Formula, Symmetry, System, Theory, Remark, Result
HfZrO4, Pc, "La on Zr's site next to Y on Hf's site, polar orthorhombic phase, Hf and Zr in alternate (001) planes, charge -1, spin 1/2, about C1 symmetry, nucleus: O with 1 O at 2.08 Å, 2 Hf at 2.19 to 2.34 Å and 2 Zr at 2.21 to 2.27 Å, 2.08 Å from the atom with the most spin", DD-PBE0 on HSE06 geometries, this charge is never the stable one, "¹⁷O isotropic hyperfine coupling constant -66.3 MHz; axial component of the ¹⁷O hyperfine tensor, (A∥ − A_iso)/2 -64.2 MHz; ¹⁷O quadrupolar coupling constant CQ -6.26 MHz; net spin within the atom's Voronoi cell 0.393 electrons"
Si(001)-2×1 surface without adsorbates, -, "band of the rock of SiH3 bonded to Ge (2 modes per cell) at the reacting site after the step SiH4(g) → SiH3* + H* (at neighbouring atoms of two dimers in one row (bare Ge and bare Ge)), supercell cross-section 2.4 nm²", GGA-PBEsol, not checked against measurements; the product may have lower forms, infrared intensity per cell for polarization perpendicular to the surface 0.4 km/mol